Sn7SiGe8 (Cm, no. 8), neutral Ge-site vacancy (site 8 of 8), cell size N_atoms = 48; HSE06 hybrid DFT (remark: doubtful: a label or description may not fit the structure that was computed); electronic DOS in a window of about ±0.4 eV centered on the Fermi energy 0.129 states/eV per atom
HfNbTi3C5 (I4mm, no. 107), Zr on the Hf site, 1 of 5 replaced; DFT (PBEsol); electronic DOS in a window of about ±0.4 eV centered on the Fermi energy 0.237 states/eV per atom
VMoN2 (P-6m2, no. 187), Ta on the vanadium site, 1 of 9 replaced; HSE06 hybrid DFT; electronic DOS in a window of about ±0.4 eV centered on the Fermi energy 0.375 states/eV per atom
In4N2PAs (Cm, no. 8); HSE06 hybrid DFT; electronic DOS in a window of about ±0.4 eV centered on the Fermi energy 0.075 states/eV per atom